Computed values

[HISS] Bi2ZnF8 (C2/m): calculated smallest direct gap = 6.920 eV, hole effective mass mh* harmonically averaged over directions = 1.504 m_e
[DFT-HSE06] (100)-oriented palladium tetrafluoride surface (Fdd2), 13.8 Å film (remark: doubtful: the k-points may have missed a band edge, or a crossing of bands): calculated smallest direct gap = 1.683 eV
[DFT-r2SCAN] (11-20)-oriented AlGa3As4 surface (P3m1), 4.0 Å film: calculated smallest direct gap = 2.165 eV [measured: Ga0.75Al0.25As (alloy, F-43m): band gap 1.81 eV (film, 300 K, direct, reflectivity)]
[DFT-r2SCAN] (11-20)-oriented SrGeTeO6 surface (P312), 7.6 Å film: calculated smallest direct gap = 2.128 eV
[HSEsol] CdTlSbCl6 (P312): calculated smallest direct gap = 3.836 eV
[N12-SX] (100)-oriented CaK2Br4 surface (C2/m), 6.1 Å film: calculated smallest direct gap = 5.195 eV
[r2SCAN+D3(BJ)-ATM] (100)-oriented strontium lanthanum gallate surface (I4mm), 7.7 Å film: calculated smallest direct gap = 3.212 eV
[DFT-PBEsol] imiterite (HgAg2S2) (P2_1/c), (010) face, 11.8 Å film: calculated smallest direct gap = 0.515 eV
[TASK] (110)-oriented In2AsBi surface (I-42d), 9.2 Å film: calculated smallest direct gap = 1.080 eV
[HISS] Zr2N2Te (P63/mmc), (11-20) surface, 7.3 Å film: calculated smallest direct gap = 1.693 eV
[DFT-r2SCAN] AgCsCl2, slab cut parallel to the (001) plane, about 11 Å thick: calculated smallest direct gap = 3.339 eV
[rMS-RPBEl] CdZn3Se2Te2 (P3m1): calculated smallest direct gap = 0.218 eV